Simulation summary

hydroxylated α-cristobalite SiO2(101) with 4.9 single silanols per nm², reaction O-H* + Co(iPr-amd)2 → O-Co(iPr-amd)* + HiPr-amd (first ligand exchange; iPr-amd = N,N'-diisopropylacetamidinato), 1.63 nm² supercell
functional: r²SCAN+rVV10
R(H-N) in the transition-state geometry, new bond: 1.70 angstrom
R(Co-O) in the transition-state geometry, new bond: 2.71 angstrom
transition-state interatomic distance of the O–H bond broken in the reaction: 1.00 angstrom
TS bond length of the shorter of the two Co–N bonds that are cleaved: 1.95 angstrom
TS bond length of the longer of the two Co–N bonds that are cleaved: 2.29 angstrom
ν_i(TS), lower bound: 66 cm-1

hydroxylated monoclinic HfO2(-111), with 2.3 terminal OH, 2.3 bridging OH and 2.3 H2O per nm², C atom (bonded to 3 H and C; C-C 1.48 Å) of intact adsorbed acetylacetone (enol), coverage 0.76 per nm²
functional: PBEsol ΔSCF on r²SCAN+rVV10 geometries
remark: its lab check passed, but had no case like this; at best metastable, as a reacted form is lower
C 1s BE (vs. E_vac of the adsorbate-free surface, one-point calibration to experiment): 291.36 eV